Computed values

- amorphous oxide with a metal composition of In:Ga:Zn = 2:1:2, Zn atom (bonded to 3 O; to 4 O without the defect; 3.84 Å from the defect) at interstitial H (charge -1; as a hydroxyl; nearest metals Zn at 2.5 Å, In at 2.7 Å, Ga at 2.7 Å, Ga at 2.9 Å and Ga at 3.0 Å): r2SCAN (remark: not checked against measurements; a learned potential made the glass; it may ionize in a larger cell; metals trap two of the electrons, and in HSE06 such forms are almost never as stable as charge +1; includes a lasting rearrangement of the glass; without the cell's charged background, about 0.2 eV higher per unit of positive charge; with the core hole its sign may differ) initial-state Zn 1s binding-energy shift (relative to its element's mean in the defect-free film) 0.59 eV, initial-state Zn 1s binding-energy shift (relative to the same atom without the defect) 0.16 eV
- amorphous In-Ga-Zn oxide (In:Ga:Zn = 1:1:4), Zn atom (bonded to 4 O; 3.83 Å from the defect) at an O vacancy holding one H (charge +1; as H on metal; the missing O was bonded to 1 Ga and 2 Zn; nearest metals Ga at 1.7 Å, Zn at 1.9 Å, Zn at 2.9 Å, Ga at 3.4 Å and Zn at 3.4 Å): r2SCAN (remark: not checked against measurements; a learned potential made the glass; without the cell's charged background, about 0.2 eV higher per unit of positive charge; with the core hole its sign may differ) initial-state Zn 1s binding-energy shift (relative to its element's mean in the defect-free film) 0.20 eV, initial-state Zn 1s binding-energy shift (relative to the same atom without the defect) -0.12 eV
- amorphous InGaZnO4 of low density (5.53 g/cm³), Zn atom (bonded to 4 O; to 5 O without the defect; 2.36 Å from the defect) at an O vacancy (charge +2; the missing O was bonded to 2 Ga and 3 Zn; nearest metals Zn at 2.1 Å, Ga at 2.2 Å, Zn at 2.4 Å, Zn at 2.4 Å and Ga at 2.8 Å): r2SCAN (remark: not checked against measurements; a learned potential made the glass; includes a lasting rearrangement of the glass; without the cell's charged background, about 0.2 eV higher per unit of positive charge; with the core hole its sign may differ) initial-state Zn 1s binding-energy shift (relative to its element's mean in the defect-free film) 0.16 eV, initial-state Zn 1s binding-energy shift (relative to the same atom without the defect) 0.07 eV
- amorphous ternary oxide containing gallium and zinc in a mole ratio of 1 to 5, Zn atom (bonded to 4 O; 2.55 Å from the defect) at an O vacancy holding two H (charge +2; as one H on metal and a hydroxyl; the missing O was bonded to 2 Ga and 1 Zn; nearest metals Ga at 1.4 Å, Zn at 1.9 Å, Ga at 2.3 Å, Zn at 3.6 Å and Zn at 3.6 Å): r2SCAN (remark: not checked against measurements; a learned potential made the glass; includes a lasting rearrangement of the glass; without the cell's charged background, about 0.2 eV higher per unit of positive charge; with the core hole its sign may differ) initial-state Zn 1s binding-energy shift (relative to its element's mean in the defect-free film) -0.10 eV, initial-state Zn 1s binding-energy shift (relative to the same atom without the defect) 0.02 eV